DFT results

InAl3Zn2Zr2 (Fmmm, #69) by PET-OMat-S (machine-learned potential) => K0 94 GPa